formula, space group, case, theory, remark, surface formation energy [J/m²]
Zr2N, I41/amd, "(101) surface, 8.1 Å film", r2SCAN+rVV10, -, 2.5
Eu, No. 194, "(101̄0) face, 9.9 Å thin film", HSE06, doubtful: it includes the strain energy of another functional's geometry, 0.4
intermetallic V₅Ir₄Pt, No. 123, "(110) face, 7.7 Å thin film", HSE06, doubtful: it includes the strain energy of another functional's geometry, 3.2
Al5P4Sb, Cm, "(010) surface, 7.9 Å film", PET-OMat-S (machine-learned potential), -, 0.7
intermetallic Sc₃Cu, No. 62, "(010) face, 13.0 Å thin film", vdW-DF-cx, doubtful: it includes the strain energy of another functional's geometry, 1.8
Li5CuO4, P-1, "(100) surface, 9.9 Å film", SevenNet-0 (machine-learned potential), -, 0.5
WPt2Ge3, Pmc21, "(010) surface, 9.3 Å film", r²SCAN, -, 2.2
iron aluminum silicide (Fe₃Al₂Si), No. 194, "(101̄0) face, 12.4 Å thin film", MACE-MPA-0 (machine-learned potential), -, 1.8